Computed values

Pt₂VO₆ (No. 12) by r2SCAN+U (remark: the magnetic order is undecided) => largest atom-resolved magnetic moment 0.89 μB, magnetisation μ0M 0.02 T, energy of the lowest non-ferromagnetic order relative to the ferromagnetic state -2 meV per magnetic atom
Sc₂GeS₅ (No. 44) by r2SCAN meta-GGA => bulk modulus B 53 GPa
Ca₃YMg₂C₆P₄ (No. 156) by r2SCAN meta-GGA => ρ_calc 2.66 g/cm³, energy relative to the most stable decomposition products 43 meV per atom, crystal binding energy relative to isolated atoms 5.37 eV/atom, density of states at the Fermi level 0.10 per eV per atom
HgMoAsPSe2 (P3m1) by r2SCAN+rVV10 => magnetic moment 0.00 Bohr magnetons per atom
Os₂O₃Br₄ (No. 47) by r2SCAN+rVV10 => average volume per atom 20.6 A^3/atom
MoO3 (P63) by HSE06, of the electrons alone, at long wavelengths => refractive index anisotropy (Δn) 0.134, refractive index (RI) 2.214 [measured: MoO3 (Pnma): refractive index = 2.3]
In₃AsP₂ (No. 44), wavelength: 670, thickness: 2000, diameter: 20, bias: 3, gap: HSE06, bands: semilocal, shift: 0.55 by HSE06, with r2SCAN's spin-orbit correction and a shift set by hand (remark: with an input set by hand) => computed absorber energy bandgap (Eg) in the photodiode 1.48 eV
PbSb₂Te₄ (No. 166), temperature: 600, bands: hse06, carriers: holes, doping: 19 by perturbation theory (r2SCAN) => clamped-ion permittivity ε∞ used for AMSET transport calculations 31.4
Ag2MgTe2 (P-3m1) by HSE06 with spin-orbit coupling => offset of the lowest direct bandgap above the fundamental bandgap (HSE06 hybrid functional with spin–orbit interaction) 0.06 eV, decrease in the HSE06 bandgap on including SOC 0.20 eV
Ta3W2B (Cmcm) by r2SCAN meta-GGA => bulk modulus B 266 GPa
MgZn₄S₅ (No. 44) by r2SCAN+rVV10 => average volume per atom 19.9 A^3/atom
BaPdP₂O₇ (No. 62) by r2SCAN+rVV10 => bulk modulus B 76 GPa
MgCo₆GaGe₅ (No. 187) by r2SCAN meta-GGA => largest atom-resolved magnetic moment 1.06 μB, magnetisation μ0M 0.00 T, magnitude of the spin polarization at the Fermi level 0.00 %, energy of the lowest non-ferromagnetic order relative to the ferromagnetic state -46 meV per magnetic atom
(011̄2)-oriented Na₃Ti₄O₈ surface (No. 166) by r2SCAN meta-GGA => specific surface energy 0.80 J m-2
BeAlAsSe (No. 31) by r2SCAN+rVV10 => magnetic moment 0.00 Bohr magnetons per atom
AgScS₂ (No. 164), element: Ag by r2SCAN+rVV10, harmonic => r2SCAN+vdW rms vibrational amplitude of Ag per Cartesian direction at 298 K 0.175 Å